At the r2SCAN+rVV10 level, Sc-doped anatase TiO$_2$ with 2 Sc on the Ti sublattice and 2 Li at interstitial sites per 8 f.u. (lowest in energy of the arrangements tried, cell shape and volume relaxed) (remark: this method missed its lab check; these methods wrongly put other TiO2 phases below rutile) shows an energy difference ΔE relative to the rutile structure of -15.2 meV per formula unit.

According to r2SCAN+rVV10, the reaction Si-H + H2S → Si-SH + H2 of one molecule with one Si-H bond in Si$_{44}$N$_{62}$H$_{26}$ model of a-SiN:H with 20% hydrogen content (at one 1.48 Å Si–H bond selected for a low product energy, attacked Si coordinated by 1 H and 3 N, leaving H by 1 Si) (remark: the glass is a bond-switching model) has a calculated E$_g$ (Γ point, unreacted cell without the molecule) of 3.54 eV, a calculated Γ–Γ gap of the periodic cell at the reactant-complex geometry of 3.52 eV, a calculated zone-centre energy gap of the cell at the reaction's saddle point of 3.22 eV and a calculated E$_g$(Γ) of the product cell of 3.49 eV.

At the B2GP-PLYP-D3(BJ)//ωB97X-D3(BJ) level, the gas-phase dissociative ionization e⁻ + Rh(CNMe) → Rh + CNMe⁺ + 2 e⁻ (CNMe: methyl isocyanide) (remark: not checked against measurements; a ground state's spin is unsure; an atom's spin-orbit lowering may be too small) shows a thermodynamic threshold (T = 0 K) of 13.58 eV.

At the r2SCAN+rVV10 level, the reaction SnH4(g) → SnH3* + H* (dissociative adsorption) at two bonded surface atoms (bare Ge and bare Ge) on hydrogen-passivated germanium (110) surface outside the reaction site (1.36 nm² surface cell) shows a zero-point energy correction to the activation energy from the adsorbed state of -0.01 eV, a zero-point vibrational contribution to the energy of the activated complex, relative to the separated reactants of 0.02 eV, a zero-point vibrational energy (ZPVE) correction to the adsorption energy of the reactant before it reacts of 0.03 eV and a difference in zero-point energy between the product and the separated reactants (product minus reactants) of 0.07 eV.

According to detailed balance with unit sticking on rev-vdW-DF2, PH$_3$ adsorbed on RhSi(011) (MnP type, b < a < c setting) with Si termination (remark: this method missed its lab check on binding energies) has a log10 of the desorption rate constant in s⁻¹ at 200 °C of 5.2, a log10 of the desorption rate constant in s⁻¹ at 300 °C of 7.0 and a log10 of the desorption rate constant in s⁻¹ at 400 °C of 8.3.

At the RPBE + a Boltzmann size-effect model level, MgIn$_3$ (space group #221) (orientation-averaged, single crystal, diffuse surface scattering (p = 0)) (remark: not checked against measurements; its bulk resistivity comes from a calculation that missed its lab check) shows a square-wire resistivity at 295 K and 5 nm linewidth of 28.7 μΩ cm, a square-wire resistivity at 295 K and 10 nm linewidth of 18.9 μΩ cm, a square-wire resistivity at 295 K and 20 nm linewidth of 14.0 μΩ cm and a square-wire resistivity at 295 K and 50 nm linewidth of 11.2 μΩ cm.

At the ωB97M-V//ωB97X-D3(BJ) level, the gas-phase dissociative ionization e⁻ + PEt3 → PEt2 + C2H5⁺ + 2 e⁻ (remark: not checked against measurements) shows a thermodynamic threshold (T = 0 K) of 11.03 eV.

At the transition-state theory on r2SCAN+rVV10 level, the reaction C4H12NOSi* + H2 → C4H13NOSi + H* at a full inhibitor layer of bis(dimethylamino)dimethylsilane (bound by SiMe2(NMe2)2 + H* → SiC4H12N* + C2H7N; 1.8 per nm²) on a-Al$_2$O$_3$ with a surface OH coverage of 7.2 per nm² (in-plane cell area 1.11 nm², pressure of the gas 10 Pa) (remark: this method missed its lab check on layers' densities and losses; an unconfirmed saddle; one patch of a glass that a learned potential made; the slab has a lower form; with estimated vibrations) shows a log10 of net reaction events per site per second at 150 °C, disregarding competing reactions of -20.2, a log10 of net reaction events per site per second at 250 °C, disregarding competing reactions of -15.5, a log10 of net reaction events per site per second at 350 °C, disregarding competing reactions of -12.4 and a log10 of net reaction events per site per second at 450 °C, disregarding competing reactions of -10.3.